Simulation summary

crystal & space group & system & method & remark & result \\
\hline
V_O + 2H defect close to the Al$_2$O$_3$/In$_{0.5}$Ga$_{0.5}$As(110) interface & - & 0.3 Å inside the amorphous Al$_2$O$_3$ layer, measured from interface 1 with the upper (110) face of In$_{0.5}$Ga$_{0.5}$As & hybrid DFT (HSE06) & one site in one model & integrated spin density in charge state +2 0.00 μB \\
a-SiC:H with 42 at.% H (modeled as Si$_{40}$C$_{44}$H$_{60}$) & - & reaction Si-CH3 + H2S → Si-SH + CH4 of one molecule with one Si-CH3 bond, at one 1.87 Å bond picked for a low transition state, with the attacked Si bonded to 1 H and 3 C, and the leaving C to 3 H and 1 Si at angles of 107°, 112° and 114° to the bond, in the product & r2SCAN+rVV10 & the glass is a bond-switching model & d(Si–S) between the attacked atom and the S from the molecule 2.17 Å \\
α-quartz SiO$_2$ & P3$_2$21 & Li–Mg complex (Li$_{\mathrm{i}}$–Mg$_{\mathrm{Si}}$), most stable geometry for each charge state & HSEsol & not checked against measurements & relaxation volume of the defect with charge -1, electron chemical potential at the VBM 25.0 Å³; relaxation volume for q = -1, E$_F$ at the CBM 8.3 Å³; biaxial strain coefficient of the formation energy ((001) plane, tensile strain positive) in charge state -1, Fermi energy at the valence-band maximum -119 meV/%; strain sensitivity of the defect formation energy under [100] uniaxial tensile stress, signed minimum over orientations (q = -1, Fermi level at VBM) -78 meV/%; formation energy change per unit tensile strain under [100] uniaxial stress, highest value over orientations, q = -1, E$_F$ at the valence band maximum -4 meV/% \\
Al-N bond breaking by acid hydrolysis (H$_3$O⁺, aqueous) in the AlF$_2$(H$_2$O)-NHAl(OH)$_2$(H$_2$O) cluster model of AlN & - & 3 additional explicit water molecules, 1 M etchant, hydrolysis & LC-ωPBE-D3(BJ)/SMD//B3LYP-D4 & this method missed its lab check; the change with temperature is unreliable; the metal has fewer neighbors than in many solids, so may react far more easily than its film; the metal may hold too few waters; ωB97M-V's barriers on metals are below measured ones; forms with a further bridge, which can be much lower, were left out & log10 k (Eyring, per bond, k in s⁻¹, 80 °C, 1 M etchant) 3.4; log10 k (Eyring, per bond, k in s⁻¹, 160 °C, 1 M etchant) 5.1 \\
GaS monolayer, free-standing, with one top-side S point vacancy and one Zr atom & - & as adsorbed, incident from above & r2SCAN+rVV10 & this method missed its lab check & height above the mid-plane of the sheet 2.96 Å \\
intermediate complex in the ligand exchange RhF$_6$ + SiCl$_4$ → RhClF$_5$ + SiCl$_3$F in the gas phase & - & multiplicity 4, sole reacting bonds old Rh-F and new Si-F & ωB97X-D3(BJ) & - & scissile Rh–F bond distance 2.17 Å; Mayer bond order of the Rh–F bond broken in the reaction 0.21; scissile Si–Cl bond distance 5.84 Å; Mayer bond order of the Si–Cl bond broken in the reaction 0.00; d(Rh–Cl) for the bond formed by the reaction 4.09 Å; rhodium-chlorine bond order from Mayer analysis for the bond that the reaction forms 0.00 \\
amorphous In-Ga oxide (In:Ga = 2:1) & - & O atom (bonded to 3 In and 1 Ga; to 2 In and 1 Ga without the defect; 2.68 Å from the defect) at interstitial H (charge -1; as H on metal; nearest metals In at 1.7 Å, Ga at 2.6 Å, In at 2.8 Å, In at 3.0 Å and In at 3.4 Å) & DFT (r2SCAN) & not checked against measurements; a learned potential made the glass; usually not the lowest form at this charge; includes a lasting rearrangement of the glass; without the cell's charged background, about 0.2 eV higher per unit of positive charge; with the core hole its sign may differ & initial-state O 1s binding energy relative to the average for oxygen in the defect-free film 0.48 eV; initial-state contribution to the O 1s binding energy shift, referenced to the same atom with no defect present 0.13 eV \\
β-Si3N4 & P63/m & C on N's site next to Ge on Si's site, in its lowest form at each charge & hybrid DFT (HSE06) & not checked against measurements & lowest diagonal component of the elastic dipole tensor in its principal axes, for charge state -1 and a Fermi level at the valence band edge (positive if it swells the crystal) 6.5 eV; middle eigenvalue of the elastic dipole tensor, charge state -1, E$_F$ at the valence band maximum (positive for lattice expansion) 14.8 eV; P$_1$ in the -1 charge state for E$_F$ = E$_v$ (elastic dipole principal values ordered P$_1$ ≥ P$_2$ ≥ P$_3$, positive for dilatation of the crystal) 15.7 eV \\